First-principles data

When an O atom (bonded to 1 In and 2 Ga; 3.42 Å from the defect) at an O vacancy (charge 0; the missing O was bonded to 1 In and 2 Zn; nearest metals Zn at 1.4 Å, In at 1.7 Å, Zn at 1.8 Å, In at 3.2 Å and Zn at 3.5 Å) in melt-quenched amorphous InGaZnO$_4$ (quench rate 270 K/ps) is calculated with r2SCAN (remark: such values missed their lab check; a learned potential made the glass; the structure isn't a minimum in HSE06), the ¹⁷O quadrupole coupling C_Q (eQV_zz/h) is 4.38 MHz and the EFG tensor asymmetry is 0.33.
When an O atom (bonded to 1 In and 2 Ga; 2.69 Å from the defect) at interstitial H (charge -1; as a hydroxyl; nearest metals Zn at 2.5 Å, In at 2.7 Å, Ga at 2.8 Å, In at 2.8 Å and In at 3.0 Å) in amorphous In-Ga-Zn oxide (In:Ga:Zn = 1:3:2) is calculated with HSE06 on r²SCAN geometries (remark: such values missed their lab check; a learned potential made the glass; metals trap two of the electrons, and in HSE06 such forms are almost never as stable as charge +1; includes a lasting rearrangement of the glass), the ¹⁷O quadrupole coupling C_Q (eQV_zz/h) is 4.38 MHz.
When an O atom (bonded to 3 In and 2 Zn; to 2 In and 2 Zn without the defect; 2.80 Å from the defect) at an O vacancy holding one H (charge +1; as H on metal; the missing O was bonded to 3 In and 1 Zn; nearest metals Zn at 1.6 Å, In at 2.1 Å, In at 2.6 Å, Zn at 3.0 Å and In at 3.0 Å) in amorphous InGaZnO_x (In/Ga/Zn molar ratio 5/1/3) is calculated with HSE06 on r²SCAN geometries (remark: such values missed their lab check; a learned potential made the glass), the ¹⁷O quadrupole coupling C_Q (eQV_zz/h) is -1.81 MHz.
We ran HSE06 on r²SCAN geometries on an O atom (bonded to 3 Ga; 3.27 Å from the defect) at an O vacancy holding two H (charge 0; as two H on metals; the missing O was bonded to 4 Ga; nearest metals Ga at 1.8 Å, Ga at 2.1 Å, Ga at 2.2 Å, Ga at 2.3 Å and Ga at 3.2 Å) in Ga$_2$O$_3$ with an amorphous structure (remark: such values missed their lab check; a learned potential made the glass) and found that its ¹⁷O quadrupole coupling C_Q (eQV_zz/h) is 5.68 MHz.
We ran HSE06 on r²SCAN geometries on an O atom (bonded to 4 In; 3.56 Å from the defect) at an O vacancy (charge 0; the missing O was bonded to 2 In and 1 Ga; nearest metals In at 1.6 Å, In at 1.8 Å, Ga at 2.8 Å, In at 3.2 Å and In at 3.9 Å) in amorphous InGaZnO_x (In/Ga/Zn molar ratio 4/1/1) (remark: such values missed their lab check; a learned potential made the glass; includes a lasting rearrangement of the glass) and found that its ¹⁷O quadrupole coupling C_Q (eQV_zz/h) is -2.71 MHz.
When an O atom (bonded to 1 In and 3 Zn at 1.87 to 2.26 Å) in amorphous InGaZnO_x (In/Ga/Zn molar ratio 1/1/2) (defect-free, melt-quenched sample 1) is calculated with HSE06 on r²SCAN geometries (remark: such values missed their lab check; a learned potential made the glass), the ¹⁷O quadrupole coupling C_Q (eQV_zz/h) is 1.62 MHz.
We ran LAK on r²SCAN geometries on an O atom (bonded to 2 In, 1 Ga and 1 Zn; to 3 In and 1 Zn without the defect; 2.68 Å from the defect) at an O vacancy holding one H (charge -1; as H on metal; the missing O was bonded to 3 In and 1 Zn; nearest metals Zn at 1.8 Å, In at 2.2 Å, In at 2.7 Å, In at 2.8 Å and In at 3.4 Å) in amorphous In-Ga-Zn oxide (In:Ga:Zn = 2:1:1) (remark: such values missed their lab check; a learned potential made the glass; it may ionize in a larger cell; metals trap two of the electrons, and in HSE06 such forms are almost never as stable as charge +1; the sign means little, as η is near 1) and found that its ¹⁷O quadrupole coupling C_Q (eQV_zz/h) is 1.86 MHz.
We ran r2SCAN on an O atom (bonded to 1 In, 1 Ga and 1 Zn; 2.79 Å from the defect) at an O vacancy holding one H (charge -1; as H on metal; the missing O was bonded to 2 In, 1 Ga and 1 Zn; nearest metals In at 2.1 Å, Zn at 2.1 Å, Ga at 2.1 Å, In at 2.2 Å and Zn at 3.3 Å) in amorphous In-Ga-Zn oxide (In:Ga:Zn = 2:1:3) (remark: such values missed their lab check; a learned potential made the glass; metals trap two of the electrons, and in HSE06 such forms are almost never as stable as charge +1; includes a lasting rearrangement of the glass) and found that its ¹⁷O quadrupole coupling C_Q (eQV_zz/h) is 4.55 MHz and its EFG tensor asymmetry is 0.30.
We ran HSE06 on r²SCAN geometries on an O atom (bonded to 1 In and 2 Ga at 1.84 to 2.22 Å) in amorphous InGaZnO_x (In/Ga/Zn molar ratio 3/1/1) (defect-free, melt-quenched sample 2) (remark: such values missed their lab check; a learned potential made the glass) and found that its ¹⁷O quadrupole coupling C_Q (eQV_zz/h) is 3.40 MHz.
We ran HSE06 on r²SCAN geometries on an O atom (bonded to 1 In, 1 Ga and 1 Zn at 1.84 to 2.13 Å) in amorphous InGaZnO_x (In/Ga/Zn molar ratio 4/2/3) (defect-free, melt-quenched sample 3) (remark: such values missed their lab check; a learned potential made the glass) and found that its ¹⁷O quadrupole coupling C_Q (eQV_zz/h) is 4.61 MHz.
When an O atom (bonded to 2 Ga; 3.60 Å from the defect) at an O vacancy holding one H (charge +1; as H on metal; the missing O was bonded to 3 In; nearest metals In at 2.0 Å, In at 2.1 Å, In at 2.5 Å, Ga at 3.2 Å and In at 3.5 Å) in amorphous In-Ga-O with In:Ga = 1:1 is calculated with LAK on r²SCAN geometries (remark: such values missed their lab check; a learned potential made the glass), the ¹⁷O quadrupole coupling C_Q (eQV_zz/h) is -4.85 MHz.
We ran HSE06 on r²SCAN geometries on an O atom (bonded to 1 In and 2 Zn; to 1 In and 3 Zn without the defect; 1.54 Å from the defect) at an O vacancy holding two H (charge +2; as one H on metal and a hydroxyl; the missing O was bonded to 1 In, 1 Ga and 2 Zn; nearest metals Zn at 1.7 Å, Ga at 2.0 Å, Zn at 2.1 Å, In at 3.0 Å and Ga at 3.4 Å) in amorphous InGaZnO_x (In/Ga/Zn molar ratio 3/1/2) (remark: such values missed their lab check; a learned potential made the glass; includes a lasting rearrangement of the glass) and found that its ¹⁷O quadrupole coupling C_Q (eQV_zz/h) is 3.57 MHz.
We ran LAK on r²SCAN geometries on an O atom (bonded to 2 In and 1 Ga; 3.04 Å from the defect) at interstitial H (charge +1; as a hydroxyl; nearest metals Zn at 2.4 Å, Ga at 2.4 Å, In at 2.4 Å, Ga at 2.8 Å and In at 2.8 Å) in amorphous InGaZnO_x (In/Ga/Zn molar ratio 1/2/1) (remark: such values missed their lab check; a learned potential made the glass) and found that its ¹⁷O quadrupole coupling C_Q (eQV_zz/h) is 4.61 MHz.
We ran LAK on r²SCAN geometries on an O atom (bonded to 2 Ga and 1 Zn; 2.81 Å from the defect) at interstitial H (charge -1; as H on metal; nearest metals Zn at 1.6 Å, Ga at 2.2 Å, Ga at 2.4 Å, Ga at 2.9 Å and Ga at 3.0 Å) in amorphous Ga-Zn-O with Ga:Zn = 1:1 (remark: such values missed their lab check; a learned potential made the glass; usually not the lowest form at this charge) and found that its ¹⁷O quadrupole coupling C_Q (eQV_zz/h) is 4.69 MHz.
We ran HSE06 on r²SCAN geometries on an O atom (bonded to 3 In and 1 Ga at 1.85 to 2.62 Å) in amorphous In-Ga oxide (In:Ga = 3:1) (defect-free, quenched sample 3) (remark: such values missed their lab check; a learned potential made the glass) and found that its ¹⁷O quadrupole coupling C_Q (eQV_zz/h) is 5.09 MHz.
We ran HSE06 on r²SCAN geometries on an O atom (bonded to 1 In, 1 Ga and 1 Zn; 3.61 Å from the defect) at interstitial H (charge +1; as a hydroxyl; nearest metals In at 2.5 Å, In at 2.7 Å, Ga at 3.0 Å, In at 3.2 Å and In at 3.3 Å) in amorphous InGaZnO_x (In/Ga/Zn molar ratio 1/4/1) (remark: such values missed their lab check; a learned potential made the glass) and found that its ¹⁷O quadrupole coupling C_Q (eQV_zz/h) is 4.68 MHz.
When an O atom (bonded to 4 In; 3.12 Å from the defect) at an O vacancy holding two H (charge +2; as one H on metal and a hydroxyl; the missing O was bonded to 4 In; nearest metals In at 2.1 Å, In at 2.2 Å, In at 2.3 Å, In at 2.3 Å and In at 3.4 Å) in amorphous InGaZnO_x (In/Ga/Zn molar ratio 10/1/1) is calculated with LAK on r²SCAN geometries (remark: such values missed their lab check; a learned potential made the glass), the ¹⁷O quadrupole coupling C_Q (eQV_zz/h) is -1.71 MHz.
When an O atom (bonded to 1 In and 2 Zn at 1.92 to 2.04 Å) in amorphous InGaZnO_x (In/Ga/Zn molar ratio 5/1/6) (defect-free, melt-quenched sample 1) is calculated with LAK on r²SCAN geometries (remark: such values missed their lab check; a learned potential made the glass; the sign means little, as η is near 1), the ¹⁷O quadrupole coupling C_Q (eQV_zz/h) is -2.17 MHz.
When an O atom (neighbours In at 2.05 Å (which has 5 O), In at 2.09 Å (5 O), In at 2.18 Å (6 O); 2.54 Å from the defect) at an O vacancy (charge 0; the missing O was bonded to 4 In; nearest metals In at 1.9 Å, In at 2.1 Å, In at 2.2 Å, In at 2.4 Å and Zn at 3.5 Å) in amorphous In-Zn oxide (In:Zn = 1:1) is calculated with r2SCAN (remark: such values missed their lab check; a learned potential made the glass; it may ionize in a larger cell), the ¹⁷O quadrupole coupling C_Q (eQV_zz/h) is -3.59 MHz and the EFG tensor asymmetry is 0.42.
When an O atom (bonded to 2 In and 2 Ga at 1.95 to 2.28 Å) in amorphous In-Ga-O with In:Ga = 1:5 (defect-free, melt-quenched sample 1) is calculated with HSE06 on r²SCAN geometries (remark: such values missed their lab check; a learned potential made the glass; the sign means little, as η is near 1), the ¹⁷O quadrupole coupling C_Q (eQV_zz/h) is -2.08 MHz.
We ran LAK on r²SCAN geometries on an O atom (bonded to 2 In and 2 Zn; 3.12 Å from the defect) at interstitial H (charge +1; as a hydroxyl; nearest metals Zn at 2.3 Å, In at 2.5 Å, Zn at 2.6 Å, In at 2.6 Å and In at 2.8 Å) in amorphous In-Ga-Zn oxide (In:Ga:Zn = 2:2:1) (remark: such values missed their lab check; a learned potential made the glass) and found that its ¹⁷O quadrupole coupling C_Q (eQV_zz/h) is 1.42 MHz.